amorphous Ga-Zn oxide (Ga:Zn = 1:5), Zn atom (neighbours O at 1.89, 1.90 and 2.00 Å; nearest metal Zn at 2.65 Å; 1.94 Å from the defect) at an O vacancy (charge +1; the missing O was bonded to 4 Zn; nearest metals Zn at 1.8 Å, Zn at 1.9 Å, Zn at 2.0 Å, Zn at 2.4 Å and Zn at 3.1 Å)
functional: r2SCAN
remark: not checked against measurements; a learned potential made the glass; the isotropic part lacks core polarization; this form is never the stable one in HSE06
isotropic ⁶⁷Zn hyperfine coupling: 185 MHz
principal ⁶⁷Zn hyperfine value (smallest in size): 172 MHz
principal ⁶⁷Zn hyperfine value (middle in size): 177 MHz
principal ⁶⁷Zn hyperfine value (largest in size): 207 MHz

ZnCl₂ (bulk) (Pna21), etch reaction ZnCl2(s) + 2 THF(g) → ZnCl2(THF)2(g)
functional: rev-vdW-DF2//r²SCAN+rVV10
remark: only r2SCAN+rVV10 has a lab check's verdict
overall reaction energy per atom removed: -0.07 eV

non-crystalline In–Ga–Zn oxide with [In]:[Ga]:[Zn] = 4:2:3, O atom (bonded to 3 In and 1 Ga at 1.87 to 2.22 Å), defect-free quenched configuration #3
functional: LAK on r²SCAN geometries
remark: such values missed their lab check; a learned potential made the glass
quadrupole coupling C_Q of ¹⁷O: -2.13 MHz

gaseous HfF2(NMe2)2, name: bis(dimethylamido)difluorohafnium
functional: ωB97X-D3(BJ)
N-Hf-N angle: 106 degrees

H/Si(001)-(2×1), H-covered everywhere but the reaction site, reaction Si2H5* + H* → SiH2* + SiH4(g) (elimination from an adsorbed fragment; the group's SiH3 leaves with the other site's H, and its Si atom bonds to that site) at the two atoms of one dimer (Si-Si2H5 and Si-H), slab model with a 2.36 nm² lateral cell
functional: transition-state theory on RPBE//r²SCAN+rVV10
remark: not checked against measurements
log10 of the rate constant of crossing the barrier in s⁻¹ (400 °C): -4.6
log10 of the rate constant of crossing the barrier in s⁻¹ (600 °C): -0.3
log10 of the rate constant of crossing the barrier in s⁻¹ (800 °C): 2.4
log10 of the rate constant of crossing the barrier in s⁻¹ (1000 °C): 4.3

gaseous HfCl3
functional: PBE0-D3(BJ)
dipole moment: 0.00 D
HOMO energy: -6.13 eV
calculated HOMO-LUMO gap: 3.63 eV
zero-point energy: 8.3 kJ/mol
standard entropy at 298 K: 347 J/(mol K)
harmonic wavenumber of the strongest infrared band: 393 cm-1

bilayer of H-MoSTe (S-Mo-Te from the bottom) on WSe2 midway between AbA BcB and AbA CaC stacking, stacking notation starts at the bottom, capitals mark anions, common in-plane lattice imposed on the layers
functional: HSE06-D3(BJ) on r²SCAN+rVV10 geometries
remark: not checked against measurements; sensitive to the layer spacing, which this method didn't relax
energy relative to AbA BcB stacking: 37.08 meV per unit cell

P-doped Σ11 (113)[11̄0] symmetric tilt grain boundary in fcc Rh, optimal segregation site, A = 0.84 nm² per solute atom
functional: r2SCAN
shortest P-Rh distance from the solute: 2.19 Å
Bader charge of the P solute: 0.29 e
Voronoi volume of the P solute: 10.0 Å³

amorphous Al2O3 with 7.2 OH per nm², reaction C4H11Si* + H* → C4H10 + H2Si* at a full inhibitor layer of butylsilane (bound by SiH3(nBu) + H* → SiC4H11* + H2; 2.7 per nm²), 1.11 nm² cell
functional: ωB97M-V//r²SCAN+rVV10
remark: r2SCAN+rVV10 missed its lab check on layers' densities and losses; one patch of a glass that a learned potential made; the slab has a lower form
activation barrier: 1.93 eV
reaction energy (to the adsorbed products): -0.52 eV
reaction energy (to the separated products): 0.19 eV
desorption energy of the gaseous product: 0.71 eV

a bilayer of WSSe (S-W-Se from the bottom) on MoSSe (S-Mo-Se from the bottom) in AbA AbA stacking, sites lettered from the bottom, anions in capitals, strained to a common lattice
functional: rev-vdW-DF2
remark: not checked against measurements; sensitive to the choice of valence shells
energy relative to AbA BcB stacking: 74.54 meV per unit cell
interlayer spacing between the facing atomic planes: 3.713 Å

clean ruthenium (0001) surface, reaction HfCl4 → HfCl3* + Cl* at a full inhibitor layer of trimethylamine (bound by NMe3 → C3H8N* + ½ H2; 3.2 per nm²), 1.57 nm² periodic slab, gas held at 10 Pa
functional: transition-state theory on rev-vdW-DF2//r²SCAN+rVV10
remark: not checked against measurements; from a constrained structure, not a true saddle; the inhibitors move aside, over an unknown barrier; the top may be a constrained point on the way into the layer; with estimated vibrations
log10 of the net rate per site in s⁻¹, ignoring competing reactions (150 °C): 0.4
log10 of the net rate per site in s⁻¹, ignoring competing reactions (250 °C): 0.2
log10 of the net rate per site in s⁻¹, ignoring competing reactions (350 °C): -1.1

dissociative attachment process e + SnF₂(NH₂) → F + SnF(NH₂)⁻ in the gas phase
functional: CCSD(T)//ωB97X-D3(BJ)
remark: not checked against measurements
thermochemical threshold energy at 0 K: 2.35 eV

gaseous Sc(OMe)2, name: dimethoxoscandium
functional: ωB97X-D3(BJ)
Hirshfeld charge on the Sc atom: 0.55 e
Hirshfeld charge on each methoxo ligand: -0.28 e
Hirshfeld spin population on the Sc atom: 0.96
Hirshfeld spin population on each methoxo ligand: 0.02

an adlayer of CH3O on Si/Ti-terminated C54-TiSi2(131) (axes a < b < c), 1.11 nm² cell
functional: rev-vdW-DF2
remark: at best metastable in rev-vdW-DF2
work function (11.8 per nm²): 2.77 eV
mean Bader charge per adsorbate (11.8 per nm²): -0.76 e

bare Cu(111) substrate, ordered monolayer of the carboxylic acid C13H10O2 (R-COOH → RCOO* + ½ H2, R = biphenyl-4-yl), grafting density 4.55 molecules/nm², 2 per simulation cell
functional: optB88-vdW on rev-vdW-DF2 geometries
remark: not checked against measurements; noisy by about 0.05 eV
work function of the uncoated surface: 5.09 eV

wurtzite-structure Al₀.₇₅Sc₀.₂₅N with 16.7% of its cation sites occupied by La, single-domain (0001) epitaxial film, +1% biaxial strain, alloy modeled by one Al₂₈Sc₁₂La₈N₄₈ SQS
functional: r2SCAN
remark: the same calculation in r2SCAN+rVV10 missed its lab check
piezoelectric constant d33,f of a clamped film (along its normal): 10.92 pm/V